Relaxed structures from a DFT study of a regular Si-O bond near the interface of SiO2 on the polar faces of GaN

They can include metastable forms and reference structures, such as a clean host or a free molecule. Learned potentials proposed many of the starting structures, and made any amorphous part.

A reaction's end (Ga79H9N76O73Si33), relaxed in r2SCAN:
270
Lattice="11.4786 0 0 -0.4415 11.4701 0 0.483 -0.349 25.1699" pbc="T T T"
N 2.291 8.862 0.436
N 8.446 7.213 0.517
N 4.585 11.122 0.598
N 9.369 4.195 0.692
N 6.237 4.893 0.739
N 3.211 5.745 0.712
N 0.106 6.494 0.709
N 5.399 8.024 0.686
N 1.875 0.47 0.843
N 0.999 3.481 0.841
N 10.698 9.575 0.823
N 7.712 10.369 0.844
N 10.306 1.202 0.901
N 7.186 1.938 0.89
N 4.098 2.735 0.957
Ga 4.062 9.36 1.221
Ga 3.708 0.894 1.341
Ga 8.001 5.442 1.267
Ga 1.869 7.074 1.263
Ga 10.242 7.747 1.254
Ga 7.186 8.563 1.329
Ga 1.015 10.101 1.321
Ga 6.747 0.127 1.383
Ga 8.966 2.444 1.431
Ga 2.752 4.008 1.433
Ga 11.111 4.752 1.355
Ga 4.987 6.214 1.37
Ga 0.555 1.718 1.497
Ga 5.867 3.198 1.52
Ga 9.445 10.903 1.492
N 1.887 7.061 3.244
N 10.239 7.79 3.24
N 4.08 9.332 3.217
N 6.74 0.136 3.339
N 3.669 0.905 3.322
N 11.136 4.739 3.311
N 8.046 5.51 3.252
N 4.976 6.271 3.309
N 7.177 8.551 3.278
N 1.011 10.084 3.277
N 0.574 1.693 3.414
N 8.94 2.453 3.381
N 5.856 3.206 3.431
N 2.756 3.993 3.363
N 9.407 10.86 3.413
Ga 3.205 5.786 3.945
Ga 0.109 6.538 3.901
Ga 8.495 7.275 3.934
Ga 5.402 8.064 3.922
Ga 2.338 8.83 3.929
Ga 10.732 9.554 3.942
Ga 1.904 0.392 3.96
Ga 10.278 1.186 4.019
Ga 7.179 1.915 4.002
Ga 4.072 2.694 3.997
Ga 0.989 3.492 3.99
Ga 9.364 4.257 3.955
Ga 6.304 5.011 3.978
Ga 7.623 10.331 3.967
Ga 4.533 11.095 3.957
N 1.891 0.395 5.911
N 7.163 1.93 5.935
N 4.069 2.708 5.946
N 0.989 3.482 5.919
N 9.362 4.264 5.902
N 6.296 5.017 5.924
N 3.22 5.779 5.89
N 0.119 6.538 5.872
N 8.495 7.292 5.896
N 5.415 8.065 5.893
N 2.343 8.843 5.889
N 10.741 9.57 5.891
N 7.623 10.338 5.919
N 4.538 11.104 5.92
N 10.277 1.18 5.963
Ga 8.926 2.473 6.523
Ga 11.138 4.747 6.525
Ga 1.898 7.054 6.503
Ga 10.261 7.806 6.533
Ga 9.405 10.831 6.532
Ga 6.748 0.146 6.567
Ga 3.647 0.908 6.553
Ga 0.592 1.69 6.552
Ga 5.85 3.23 6.553
Ga 2.742 4.01 6.552
Ga 8.046 5.524 6.59
Ga 4.975 6.287 6.569
Ga 7.178 8.563 6.567
Ga 4.104 9.327 6.574
Ga 1.008 10.095 6.569
N 8.908 2.48 8.444
N 1.923 7.063 8.431
N 6.761 0.158 8.524
N 3.646 0.916 8.503
N 0.61 1.687 8.501
N 5.84 3.241 8.499
N 2.714 4.026 8.492
N 11.132 4.732 8.467
N 4.982 6.287 8.533
N 10.255 7.814 8.485
N 7.187 8.574 8.53
N 1.011 10.106 8.544
N 9.426 10.821 8.475
N 8.028 5.523 8.553
N 4.12 9.332 8.551
Ga 10.26 1.193 8.966
Ga 0.151 6.536 8.993
Ga 7.166 1.968 9.139
Ga 4.046 2.745 9.06
Ga 9.367 4.232 9.134
Ga 2.326 8.813 9.147
Ga 4.547 11.149 9.131
Ga 1.906 0.412 9.215
Ga 0.968 3.478 9.177
Ga 6.26 4.997 9.233
Ga 3.207 5.787 9.175
Ga 8.502 7.301 9.193
Ga 5.454 8.04 9.206
Ga 10.74 9.563 9.198
Ga 7.669 10.359 9.163
N 10.226 1.218 10.819
N 3.988 2.782 10.946
N 0.215 6.547 10.857
N 7.132 1.985 11.091
N 9.353 4.223 11.077
N 3.218 5.785 11.1
N 2.363 8.825 11.104
N 7.737 10.391 11.11
N 4.546 11.169 11.121
N 0.891 3.462 11.197
N 6.212 4.97 11.243
N 8.496 7.292 11.166
N 5.477 8.064 11.228
N 10.783 9.518 11.241
N 1.939 0.427 11.256
Ga 4.126 9.358 11.478
Ga 11.09 4.88 11.602
Ga 9.534 10.969 11.643
Ga 6.813 0.189 11.714
Ga 3.745 1.066 11.723
Ga 0.421 1.597 11.661
Ga 8.946 2.413 11.694
Ga 5.719 3.136 11.727
Ga 10.337 7.634 11.656
Ga 2.707 4.016 11.786
Ga 8.011 5.467 11.759
Ga 1.882 7.018 11.779
Ga 4.913 6.275 11.947
Ga 7.267 8.644 11.883
Ga 1.083 10.072 11.919
O 11.084 0.407 13.042
O 10.592 6.157 13.047
O 4.851 2.062 13.22
H 2.707 3.941 13.311
H 1.65 6.936 13.284
O 9.077 1.871 13.4
O 6.703 -0.069 13.469
O 8.173 5.321 13.553
O 7.359 8.974 13.676
O 1.452 9.802 13.697
O 4.817 6.295 13.78
Si 9.552 5.752 14.241
Si 10.042 0.893 14.35
Si 7.136 10.419 14.394
O 8.619 11.07 14.703
Si 4.918 2.43 14.825
O 3.208 8.056 14.802
O 6.029 3.63 14.909
Si 2.414 9.447 14.938
O 3.553 10.609 15.005
H -0.014 10.681 15.02
O 10.173 4.583 15.129
Si 3.934 6.636 15.086
H 0.919 0.759 15.173
O 9.45 7.054 15.203
N 11.62 0.128 15.34
O 3.457 2.914 15.346
O 2.779 5.489 15.295
O 10.22 2.006 15.557
O 0.92 3.486 15.696
O 6.171 10.318 15.718
O 5.366 1.207 15.773
Si 2.435 4.037 15.923
Si 10.8 3.412 16.021
O 7.306 5.865 16.017
Si 4.766 11.075 15.992
Si 6.747 4.328 16.186
H 11.458 0.109 16.337
O 1.539 9.402 16.3
Si 8.419 6.995 16.437
O 4.748 6.788 16.521
O 7.893 3.357 16.76
O 8.051 8.545 16.777
O 10.507 9.599 16.925
O 5.59 4.46 17.324
O 2.552 4.168 17.506
Si 0.531 9.397 17.546
O 4.282 10.738 17.501
O 10.336 3.539 17.591
Si 9.012 9.585 17.571
O 8.281 11.022 17.721
O 9.072 6.465 17.829
Si 5.244 5.962 17.852
Si 8.801 3.282 18.11
O 0.596 8.002 18.353
O 0.916 10.666 18.504
O 6.572 6.483 18.678
O 8.587 1.87 18.857
Si 2.767 4.836 18.94
O 4.035 5.851 18.912
Si 4.963 -0.262 19.032
Si 8.095 0.343 19.014
O 6.507 0.192 19.122
Si 8.105 6.022 19.066
O 9.351 9.158 19.099
O 8.285 4.413 19.162
O 4.085 1.074 19.301
O 1.475 5.696 19.386
Si 1.03 7.212 19.705
O 3.036 3.584 19.894
Si 1.249 -0.193 20.02
O 4.11 9.959 20.014
O 1.692 1.358 20.162
Si 3.184 2.031 20.255
O 2.3 8 20.313
O 8.592 6.696 20.444
Si 9.466 10.108 20.417
O 8.223 11.133 20.382
O 10.762 11.067 20.481
O 11.24 7.117 20.72
Si 2.933 9.343 20.963
O 1.768 10.463 21.022
Si 9.768 7.377 21.329
O 9.524 8.968 21.545
O 3.93 2.14 21.677
O 5.36 0.019 22.322
O 3.273 8.945 22.505
Si 4.832 1.449 22.806
O 9.64 6.737 22.833
O 5.747 8.95 23.394
O 4.91 4.461 23.5
O 11.056 4.591 23.532
O 1.129 7.644 23.494
O 6.04 2.228 23.564
O 9.78 2.228 23.606
O 8.353 4.401 23.621
O 2.321 5.04 23.553
O 1.123 1.192 23.716
O 6.968 6.556 23.661
O 7.785 -0.247 23.797
O 4.274 6.905 23.796
O 8.319 8.636 23.838
Si 2.285 8.704 23.789
Ga 5.6 10.686 23.779
O 9.909 10.658 23.823
Ga 0.757 5.898 23.921
O 1.616 10.196 23.863
O 3.707 1 23.954
Si 9.785 3.767 24.037
Ga 6.595 3.998 23.961
Si 8.517 7.051 23.953
Ga 10.857 0.898 24.1
Si 3.771 5.379 24.086
Si 5.731 7.556 24.087
Si 8.443 10.173 24.244
Si 2.303 0.272 24.253
H 7.639 1.555 25.033
H 1.494 3.079 24.987
H 11.128 9.348 24.976
H 4.661 2.413 25.112

A reaction's end (Ga79H9N76O73Si33), relaxed in r2SCAN:
270
Lattice="11.4786 0 0 -0.4415 11.4701 0 0.483 -0.349 25.1699" pbc="T T T"
N 2.313 8.861 0.43
N 8.471 7.214 0.51
N 4.61 11.131 0.598
N 9.398 4.194 0.696
N 6.266 4.895 0.74
N 3.239 5.747 0.712
N 0.131 6.489 0.719
N 5.425 8.03 0.68
N 1.904 0.474 0.848
N 1.027 3.481 0.846
N 10.724 9.576 0.823
N 7.737 10.372 0.841
N 10.331 1.2 0.902
N 7.217 1.939 0.891
N 4.132 2.737 0.962
Ga 4.087 9.365 1.211
Ga 3.736 0.898 1.347
Ga 8.032 5.443 1.269
Ga 1.895 7.074 1.262
Ga 10.269 7.748 1.255
Ga 7.214 8.565 1.324
Ga 1.043 10.102 1.319
Ga 6.775 0.129 1.385
Ga 8.996 2.444 1.437
Ga 2.782 4.008 1.432
Ga 11.138 4.749 1.366
Ga 5.016 6.218 1.365
Ga 0.58 1.717 1.5
Ga 5.903 3.2 1.523
Ga 9.471 10.902 1.493
N 1.922 7.057 3.242
N 10.275 7.788 3.243
N 4.118 9.329 3.21
N 6.783 0.133 3.344
N 3.705 0.901 3.326
N 11.17 4.732 3.322
N 8.088 5.503 3.257
N 5.016 6.267 3.306
N 7.218 8.548 3.276
N 1.045 10.081 3.278
N 0.607 1.69 3.418
N 8.981 2.448 3.387
N 5.902 3.201 3.435
N 2.793 3.989 3.364
N 9.445 10.858 3.414
Ga 3.244 5.784 3.939
Ga 0.145 6.534 3.9
Ga 8.533 7.269 3.937
Ga 5.442 8.061 3.915
Ga 2.375 8.826 3.921
Ga 10.765 9.552 3.95
Ga 1.937 0.389 3.961
Ga 10.315 1.18 4.029
Ga 7.226 1.912 4.015
Ga 4.115 2.691 3.992
Ga 1.027 3.484 3.997
Ga 9.401 4.246 3.973
Ga 6.345 5.008 3.98
Ga 7.667 10.326 3.974
Ga 4.574 11.089 3.951
N 1.93 0.389 5.912
N 4.124 2.703 5.939
N 1.035 3.47 5.928
N 9.406 4.24 5.927
N 6.346 5.009 5.927
N 3.269 5.775 5.883
N 0.161 6.53 5.87
N 8.541 7.277 5.901
N 5.468 8.056 5.885
N 2.389 8.833 5.88
N 10.777 9.567 5.903
N 7.682 10.328 5.93
N 4.589 11.094 5.912
N 10.325 1.169 5.972
N 7.226 1.922 5.953
Ga 3.694 0.9 6.531
Ga 2.796 4.003 6.536
Ga 11.183 4.741 6.53
Ga 1.942 7.044 6.494
Ga 10.305 7.797 6.536
Ga 6.801 0.133 6.564
Ga 0.628 1.678 6.572
Ga 8.992 2.446 6.576
Ga 5.906 3.221 6.553
Ga 8.095 5.511 6.603
Ga 5.027 6.28 6.563
Ga 7.229 8.552 6.57
Ga 4.153 9.313 6.556
Ga 1.053 10.083 6.56
Ga 9.456 10.837 6.571
N 1.97 7.045 8.423
N 6.822 0.138 8.515
N 3.702 0.907 8.472
N 0.657 1.677 8.526
N 8.996 2.43 8.516
N 5.91 3.227 8.501
N 2.783 4.021 8.471
N 11.182 4.724 8.47
N 5.045 6.277 8.527
N 10.302 7.799 8.487
N 7.248 8.559 8.536
N 4.178 9.309 8.528
N 1.062 10.082 8.527
N 9.485 10.835 8.528
N 8.084 5.503 8.574
Ga 4.107 2.731 9.034
Ga 0.2 6.527 9
Ga 10.356 1.171 9.133
Ga 7.221 1.939 9.147
Ga 2.386 8.796 9.121
Ga 4.599 11.13 9.085
Ga 1.967 0.389 9.183
Ga 1.04 3.482 9.155
Ga 9.426 4.211 9.153
Ga 6.309 4.984 9.243
Ga 3.268 5.783 9.155
Ga 8.557 7.286 9.208
Ga 5.513 8.028 9.206
Ga 10.789 9.546 9.202
Ga 7.721 10.342 9.182
N 4.051 2.764 10.921
N 0.263 6.532 10.871
N 4.599 11.149 11.048
N 10.399 1.181 11.053
N 7.189 1.942 11.099
N 1 3.5 11.138
N 9.413 4.185 11.1
N 3.289 5.794 11.076
N 2.44 8.791 11.076
N 7.779 10.365 11.123
N 2.019 0.375 11.175
N 8.552 7.272 11.194
N 5.539 8.052 11.236
N 10.833 9.48 11.212
N 6.255 4.957 11.263
Ga 4.192 9.354 11.466
Ga 11.163 4.851 11.603
Ga 6.841 0.144 11.714
Ga 3.812 1.027 11.65
Ga 0.661 1.676 11.733
Ga 8.997 2.385 11.726
Ga 5.775 3.11 11.722
Ga 2.796 4.035 11.742
Ga 10.394 7.609 11.667
Ga 8.063 5.443 11.764
Ga 1.944 7.002 11.768
Ga 1.137 10.019 11.822
Ga 9.564 10.866 11.763
Ga 7.314 8.628 11.92
Ga 4.954 6.282 11.969
O 10.667 6.017 13.086
O 4.87 2.025 13.196
H 2.807 3.99 13.272
H 1.717 6.938 13.275
O 6.029 11.15 13.402
O 10.505 -0.167 13.472
O 8.812 1.903 13.47
N 1.229 1.459 13.649
O 8.185 5.309 13.559
O 1.39 9.819 13.618
O 7.42 8.943 13.729
H 1.457 0.468 13.772
O 4.725 6.407 13.796
H 2.038 2.017 13.927
Si 9.605 5.573 14.249
Si 9.554 0.79 14.373
H 0.515 1.631 14.357
Si 6.883 10.292 14.468
Si 4.911 2.399 14.797
O 5.992 3.623 14.883
O 3.069 8.096 14.942
Si 2.255 9.496 14.935
O 10.089 4.228 14.989
O 3.336 10.714 15.004
Si 3.849 6.68 15.127
O 8.071 11.241 15.083
O 3.426 2.883 15.287
O 2.743 5.47 15.329
O 9.591 6.811 15.295
O 10.49 1.639 15.448
O 5.362 1.165 15.734
O 0.909 3.448 15.738
O 5.822 10.076 15.69
Si 2.431 4.003 15.943
Si 10.797 3.165 15.965
O 7.313 5.818 16.023
Si 4.575 11.062 15.996
Si 6.715 4.297 16.172
O 1.344 9.553 16.255
Si 8.461 6.92 16.436
O 4.698 6.77 16.55
O 7.828 3.264 16.719
O 8.091 8.489 16.659
O 10.355 9.917 16.901
O 5.557 4.43 17.303
O 10.263 3.291 17.501
O 2.612 4.061 17.522
Si 0.362 9.608 17.511
Si 8.877 9.633 17.515
O 4.102 10.827 17.518
O 7.921 10.916 17.745
Si 5.198 5.919 17.863
O 9.051 6.442 17.868
Si 8.726 3.165 18.076
O 0.416 8.184 18.303
O 0.832 10.807 18.521
O 6.535 6.416 18.688
O 8.477 1.785 18.859
Si 2.675 4.844 18.921
O 4 5.784 18.936
Si 4.758 -0.156 19.045
O 9.242 9.159 19.029
Si 7.883 0.293 19.05
O 8.274 4.342 19.104
O 1.38 5.797 19.121
Si 8.068 5.955 19.067
O 6.294 0.298 19.205
O 3.872 1.183 19.276
Si 0.918 7.287 19.561
O 2.764 3.653 19.991
O 3.911 10.066 20.016
Si 1.098 -0.164 20.067
O 2.214 8.005 20.206
O 1.566 1.363 20.349
Si 3.029 2.098 20.323
Si 9.33 10.082 20.368
O 8.036 11.047 20.386
O 10.583 11.099 20.442
O 8.543 6.604 20.46
O 11.179 7.104 20.632
Si 2.776 9.342 20.929
O 1.541 10.381 21.05
Si 9.725 7.345 21.291
O 9.44 8.931 21.482
O 3.919 2.193 21.668
O 5.342 0.046 22.322
O 3.208 8.903 22.437
Si 4.825 1.486 22.793
O 9.647 6.741 22.815
O 5.721 8.969 23.394
O 6.05 2.247 23.544
O 4.932 4.481 23.496
O 11.073 4.594 23.53
O 1.105 7.656 23.52
O 9.794 2.229 23.611
O 8.376 4.412 23.627
O 2.338 5.053 23.555
O 1.134 1.191 23.725
O 6.976 6.566 23.651
O 7.801 -0.245 23.791
O 4.283 6.92 23.797
O 8.32 8.637 23.836
Si 2.287 8.699 23.777
Ga 5.611 10.713 23.766
O 9.925 10.653 23.814
Ga 0.77 5.9 23.929
Si 8.531 7.051 23.944
O 1.664 10.208 23.869
O 3.71 1.047 23.953
Si 9.805 3.769 24.041
Ga 6.615 4.009 23.959
Ga 10.87 0.894 24.1
Si 3.789 5.39 24.085
Si 5.742 7.57 24.08
Si 8.458 10.174 24.24
Si 2.325 0.285 24.26
H 7.676 1.557 25.035
H 1.518 3.079 24.992
H 11.152 9.345 24.976
H 4.696 2.411 25.117

A reaction's end (Ga79H9N76O73Si33), relaxed in r2SCAN:
270
Lattice="11.4786 0 0 -0.4415 11.4701 0 0.483 -0.349 25.1699" pbc="T T T"
N 2.322 8.864 0.426
N 8.478 7.216 0.51
N 4.62 11.134 0.598
N 9.406 4.197 0.695
N 6.274 4.897 0.737
N 3.247 5.749 0.711
N 0.139 6.493 0.718
N 5.432 8.033 0.68
N 1.913 0.477 0.845
N 1.036 3.484 0.845
N 10.732 9.579 0.822
N 7.746 10.375 0.842
N 10.34 1.202 0.9
N 7.226 1.941 0.889
N 4.141 2.739 0.96
Ga 4.095 9.368 1.211
Ga 3.745 0.9 1.347
Ga 8.04 5.445 1.268
Ga 1.904 7.078 1.26
Ga 10.277 7.751 1.254
Ga 7.222 8.568 1.325
Ga 1.053 10.104 1.316
Ga 6.784 0.132 1.387
Ga 9.005 2.446 1.436
Ga 2.791 4.011 1.431
Ga 11.147 4.752 1.365
Ga 5.025 6.22 1.364
Ga 0.589 1.72 1.498
Ga 5.912 3.203 1.521
Ga 9.48 10.905 1.494
N 1.933 7.062 3.238
N 10.284 7.792 3.242
N 4.128 9.333 3.21
N 6.793 0.137 3.346
N 3.715 0.904 3.325
N 11.179 4.736 3.321
N 8.097 5.507 3.256
N 5.027 6.271 3.304
N 7.228 8.552 3.276
N 1.054 10.085 3.276
N 0.617 1.693 3.415
N 8.991 2.45 3.385
N 5.913 3.204 3.433
N 2.803 3.993 3.363
N 9.454 10.861 3.415
Ga 3.255 5.789 3.935
Ga 0.156 6.539 3.896
Ga 8.543 7.273 3.937
Ga 5.452 8.065 3.916
Ga 2.385 8.831 3.921
Ga 1.947 0.393 3.96
Ga 10.325 1.184 4.029
Ga 7.236 1.915 4.017
Ga 4.127 2.695 3.99
Ga 1.037 3.487 3.995
Ga 9.409 4.248 3.971
Ga 6.355 5.011 3.98
Ga 10.776 9.556 3.95
Ga 7.676 10.329 3.976
Ga 4.584 11.094 3.953
N 1.94 0.395 5.911
N 4.139 2.707 5.934
N 1.046 3.474 5.926
N 9.414 4.243 5.925
N 6.357 5.013 5.927
N 3.281 5.784 5.879
N 0.173 6.538 5.866
N 8.552 7.281 5.902
N 5.48 8.062 5.886
N 2.4 8.84 5.88
N 10.789 9.572 5.904
N 7.692 10.332 5.932
N 4.6 11.099 5.914
N 10.336 1.173 5.972
N 7.239 1.927 5.955
Ga 3.703 0.907 6.531
Ga 2.812 4.01 6.525
Ga 11.193 4.749 6.519
Ga 1.954 7.051 6.494
Ga 10.317 7.802 6.534
Ga 6.811 0.138 6.568
Ga 0.638 1.681 6.574
Ga 9.004 2.449 6.579
Ga 5.918 3.225 6.556
Ga 8.106 5.514 6.603
Ga 5.038 6.285 6.563
Ga 7.24 8.557 6.573
Ga 4.164 9.319 6.559
Ga 1.066 10.09 6.564
Ga 9.466 10.841 6.57
N 1.984 7.055 8.424
N 6.833 0.144 8.522
N 3.709 0.917 8.469
N 0.665 1.682 8.529
N 9.011 2.431 8.522
N 5.925 3.231 8.505
N 2.806 4.031 8.454
N 11.189 4.739 8.454
N 5.06 6.284 8.527
N 10.314 7.805 8.487
N 7.26 8.563 8.542
N 4.191 9.317 8.531
N 1.077 10.092 8.533
N 9.495 10.834 8.527
N 8.098 5.506 8.576
Ga 4.119 2.737 9.037
Ga 0.213 6.534 8.998
Ga 10.366 1.165 9.139
Ga 1.057 3.503 9.121
Ga 2.402 8.805 9.129
Ga 4.604 11.142 9.089
Ga 1.981 0.401 9.198
Ga 7.235 1.944 9.154
Ga 9.444 4.215 9.151
Ga 6.322 4.99 9.245
Ga 3.283 5.788 9.152
Ga 8.571 7.288 9.207
Ga 5.523 8.035 9.209
Ga 10.806 9.551 9.198
Ga 7.732 10.346 9.184
N 4.064 2.773 10.92
N 0.278 6.544 10.869
N 4.598 11.171 11.043
N 10.406 1.157 11.066
N 7.208 1.947 11.113
N 1.025 3.547 11.07
N 9.436 4.182 11.1
N 3.307 5.804 11.071
N 2.46 8.805 11.087
N 7.791 10.368 11.134
N 2.025 0.398 11.199
N 8.568 7.272 11.199
N 5.553 8.06 11.244
N 10.852 9.487 11.208
N 6.271 4.965 11.268
Ga 4.214 9.374 11.474
Ga 11.187 4.857 11.602
Ga 6.838 0.148 11.711
Ga 3.808 1.049 11.693
Ga 0.673 1.751 11.696
Ga 9.023 2.383 11.721
Ga 5.784 3.117 11.719
Ga 2.804 4.043 11.735
Ga 10.412 7.612 11.657
Ga 9.576 10.857 11.749
Ga 8.082 5.438 11.769
Ga 1.962 7.01 11.77
Ga 1.166 10.042 11.833
Ga 7.326 8.624 11.917
Ga 4.962 6.287 11.975
O 10.685 6.005 13.091
O 4.885 2.016 13.187
H 2.787 3.972 13.263
H 1.739 6.9 13.272
O 5.977 11.078 13.372
O 0.669 1.694 13.505
O 8.857 1.837 13.453
O 8.212 5.266 13.56
O 1.289 9.692 13.624
H 11.489 -0.043 13.713
O 7.469 8.948 13.732
N 10.077 11.093 13.676
O 4.711 6.406 13.802
H 1.273 2.262 13.991
H 10.049 10.214 14.191
Si 9.629 5.543 14.255
Si 9.492 0.837 14.517
Si 6.831 10.258 14.462
Si 4.897 2.374 14.793
O 5.996 3.584 14.896
Si 2.207 9.458 14.924
O 10.12 4.207 15.004
O 3.024 8.059 14.97
O 3.301 10.667 14.957
Si 3.823 6.653 15.133
O 7.981 11.243 15.093
O 3.431 2.862 15.299
O 2.727 5.432 15.328
O 9.585 6.792 15.296
O 5.345 1.114 15.7
O 10.325 1.624 15.656
O 5.767 10.017 15.671
O 0.916 3.382 15.778
Si 10.8 3.148 16.01
Si 2.43 3.965 15.955
O 7.298 5.802 16.015
Si 4.524 11.021 15.965
Si 6.709 4.278 16.18
O 1.318 9.56 16.258
Si 8.45 6.893 16.436
O 4.678 6.744 16.553
O 7.838 3.265 16.73
O 8.078 8.465 16.662
O 10.327 9.888 16.863
O 5.555 4.414 17.313
O 10.272 3.365 17.549
O 2.623 4.051 17.533
Si 0.334 9.598 17.508
Si 8.859 9.612 17.517
O 4.058 10.812 17.495
O 7.904 10.895 17.735
Si 5.186 5.902 17.868
O 9.034 6.419 17.87
Si 8.734 3.175 18.091
O 0.395 8.171 18.292
O 0.774 10.799 18.524
O 6.522 6.412 18.687
O 8.484 1.773 18.844
Si 2.666 4.836 18.928
Si 4.736 -0.158 19.017
Si 7.868 0.29 19.031
O 3.995 5.772 18.951
O 9.258 9.166 19.027
O 8.246 4.331 19.128
O 1.371 5.791 19.119
Si 8.051 5.945 19.075
O 6.276 0.297 19.162
O 3.854 1.183 19.254
Si 0.906 7.281 19.552
O 2.746 3.648 20.003
O 3.896 10.071 20.001
Si 1.074 -0.168 20.074
O 2.204 8.005 20.188
O 1.557 1.354 20.349
Si 3.02 2.091 20.316
Si 9.314 10.087 20.373
O 8.01 11.039 20.37
O 8.53 6.608 20.46
O 10.561 11.11 20.47
O 11.168 7.109 20.627
Si 2.766 9.34 20.916
O 1.524 10.371 21.042
Si 9.714 7.346 21.288
O 9.419 8.931 21.481
O 3.923 2.178 21.653
O 5.348 0.042 22.32
O 3.207 8.897 22.42
Si 4.832 1.484 22.784
O 9.646 6.743 22.813
O 5.721 8.972 23.394
O 6.058 2.249 23.531
O 4.937 4.481 23.495
O 11.078 4.599 23.528
O 1.11 7.66 23.52
O 9.803 2.231 23.61
O 8.382 4.412 23.626
O 2.344 5.055 23.556
O 1.142 1.192 23.722
O 6.981 6.568 23.65
O 7.809 -0.244 23.789
O 4.287 6.922 23.795
O 8.322 8.639 23.841
Si 2.296 8.7 23.77
Ga 5.618 10.716 23.767
O 9.932 10.653 23.813
O 3.718 1.053 23.95
Ga 0.776 5.903 23.928
Si 8.534 7.052 23.945
O 1.68 10.212 23.863
Si 9.812 3.771 24.04
Ga 6.62 4.009 23.955
Ga 10.878 0.894 24.098
Si 3.795 5.392 24.085
Si 5.747 7.573 24.08
Si 8.466 10.176 24.242
Si 2.336 0.289 24.257
H 7.686 1.558 25.033
H 1.527 3.083 24.991
H 11.159 9.347 24.975
H 4.703 2.411 25.115
